First-principles data

monoclinic CoSe8Ti4 (C2/m), at the lattice parameters of Ti4CoS8 by r²SCAN → D(E) averaged from about 0.4 eV below to about 0.4 eV above EF 0.492 states/eV per atom
monoclinic Ge5Se7 (C2/m), uniaxial [100] strain of +2% by WC (remark: doubtful) → D(E) averaged from about 0.4 eV below to about 0.4 eV above EF 0.299 states/eV per atom
rhombohedral As3Ga6InN4 (R3m) by r2SCAN+SOC → D(E) averaged from about 0.4 eV below to about 0.4 eV above EF 0.089 states/eV per atom
hexagonal Al3CuIrNiY3 (P-62m) by GGA-PBEsol → D(E) averaged from about 0.4 eV below to about 0.4 eV above EF 0.787 states/eV per atom, configurational energy (P-6 ordering taken as zero) 0.059 meV per atom
Sc5GeSeS4 (C2/m), +2.4% biaxial strain in the (010) plane by r2SCAN+SOC → D(E) averaged from about 0.4 eV below to about 0.4 eV above EF 0.237 states/eV per atom
tetragonal CrIr2 (I4/mmm) by DFT-LDA → D(E) averaged from about 0.4 eV below to about 0.4 eV above EF 0.963 states/eV per atom
monoclinic CaO2Ta (C2/m) by GGA-PBEsol → D(E) averaged from about 0.4 eV below to about 0.4 eV above EF 0.278 states/eV per atom, maximum zone-centre vibrational frequency of the computational cell 484.6 cm⁻¹
hexagonal GeNb3O6 (P6322) by optPBE-vdW → D(E) averaged from about 0.4 eV below to about 0.4 eV above EF 0.454 states/eV per atom
tetragonal AlGaInTe4 (P-421m), P-4 configuration, 33% heteroatomic pairs by GGA-PBEsol → D(E) averaged from about 0.4 eV below to about 0.4 eV above EF 0.275 states/eV per atom, configurational energy (I-4 ordering taken as zero) 8.576 meV per atom
tetragonal CoGaNiTa (P-42m) by HSE12s → D(E) averaged from about 0.4 eV below to about 0.4 eV above EF 0.218 states/eV per atom, spin polarization near the Fermi level 8.58 %, maximum atom-resolved spin moment 1.771 μ_B
tetragonal Au2Cr (I4/mmm) by r2SCAN+SOC → D(E) averaged from about 0.4 eV below to about 0.4 eV above EF 0.514 states/eV per atom, maximum atom-resolved spin moment 3.711 μ_B, max. abs. orbital moment on a single atom 0.036 μ_B
monoclinic Ag4Ba2Bi4CaSr (C2/m) by HSE → D(E) averaged from about 0.4 eV below to about 0.4 eV above EF 0.033 states/eV per atom
monoclinic Co3PtS4Se4 (C2/m) by rVV10 → D(E) averaged from about 0.4 eV below to about 0.4 eV above EF 0.718 states/eV per atom
trigonal AsIn3Sb2 (P-3m1), +1.6% axial strain along [0001] at fixed cross-section by BLYP → D(E) averaged from about 0.4 eV below to about 0.4 eV above EF 0.554 states/eV per atom
tetragonal Al5NbNiRu5 (I-4m2) by r2SCAN+rVV10 → D(E) averaged from about 0.4 eV below to about 0.4 eV above EF 0.423 states/eV per atom
tetragonal CoFe9MnPt (P4mm) by BEEF-vdW → D(E) averaged from about 0.4 eV below to about 0.4 eV above EF 0.884 states/eV per atom, spin polarization near the Fermi level -13.07 %, maximum atom-resolved spin moment 2.827 μ_B
trigonal Hf5S2Se4Te4 (P3m1) by r2SCAN+D3(BJ) → D(E) averaged from about 0.4 eV below to about 0.4 eV above EF 0.189 states/eV per atom
monoclinic C5Ge3Sn8 (Pm) by GGA-PBEsol → D(E) averaged from about 0.4 eV below to about 0.4 eV above EF 0.303 states/eV per atom
orthorhombic AgTi2 (Cmmm) by DFT-LDA → D(E) averaged from about 0.4 eV below to about 0.4 eV above EF 1.606 states/eV per atom, maximum atom-resolved spin moment 0.000 μ_B
Hf2TiNi4Ge4 (Immm), -0.8% uniaxial strain along [010] by HSE → D(E) averaged from about 0.4 eV below to about 0.4 eV above EF 0.265 states/eV per atom, E(ε) − E(0) 0.583 meV per atom, stress along the uniaxial loading direction (positive for tension) -1.641 GPa
rhombohedral Co6Ni3Ti2W (R3m) by GGA-PBEsol → D(E) averaged from about 0.4 eV below to about 0.4 eV above EF 0.977 states/eV per atom, polycrystalline shear modulus in the Voigt-Reuss-Hill approximation 127.1 GPa, E_Hill 326.7 GPa, second-order elastic constant C11 434.8 GPa, second-order elastic constant C12 174.6 GPa, second-order elastic constant C13 146.2 GPa
Hf3TaS2Te5Se (Pm), +3% biaxial strain in the (010) plane by rVV10 → D(E) averaged from about 0.4 eV below to about 0.4 eV above EF 0.412 states/eV per atom, E(ε) − E(0) 9.743 meV per atom, mean in-plane normal stress in the tension-positive convention 1.742 GPa
monoclinic As3Lu3P2SbSc3 (Cm) by GGA-PBEsol → D(E) averaged from about 0.4 eV below to about 0.4 eV above EF 0.156 states/eV per atom
trigonal Mo3S6Te2Ti (P3m1), -0.8% isotropic strain within the (0001) plane by HSE06+D3(BJ) → D(E) averaged from about 0.4 eV below to about 0.4 eV above EF 0.134 states/eV per atom
orthorhombic In2Pu (Cmmm), +2.25% biaxial strain in (100), no Poisson relaxation by HSE (remark: not the ground state) → D(E) averaged from about 0.4 eV below to about 0.4 eV above EF 0.429 states/eV per atom
tetragonal Hf2InSc4Tl (P4/mmm), +1.5% biaxial strain in (001), no Poisson relaxation by r²SCAN → D(E) averaged from about 0.4 eV below to about 0.4 eV above EF 0.972 states/eV per atom, E(ε) − E(0) 5.041 meV per atom, mean in-plane normal stress in the tension-positive convention 2.292 GPa
orthorhombic C4Ge4Si6SnZr (Amm2) by r²SCAN → D(E) averaged from about 0.4 eV below to about 0.4 eV above EF 0.236 states/eV per atom
monoclinic Cr3S8Sn2 (C2/m) by r²SCAN → D(E) averaged from about 0.4 eV below to about 0.4 eV above EF 0.207 states/eV per atom, spin polarization near the Fermi level -7.79 %, maximum atom-resolved spin moment 2.884 μ_B
Au9CuAg2 (Cmmm) by vdW-DF2 → D(E) averaged from about 0.4 eV below to about 0.4 eV above EF 0.274 states/eV per atom
monoclinic C2NSi3W6 (P2), +1% isotropic strain within the (001) plane by SCAN → D(E) averaged from about 0.4 eV below to about 0.4 eV above EF 0.429 states/eV per atom
tetragonal GeMn4SiV2 (P4/mmm), P4/mmm configuration, 100% heteroatomic pairs by r²SCAN (remark: doubtful) → D(E) averaged from about 0.4 eV below to about 0.4 eV above EF 0.485 states/eV per atom, spin polarization near the Fermi level -94.43 %, maximum atom-resolved spin moment 0.928 μ_B
trigonal SSe3TaW (P-3m1), at 2 GPa by rev-vdW-DF2 → D(E) averaged from about 0.4 eV below to about 0.4 eV above EF 0.336 states/eV per atom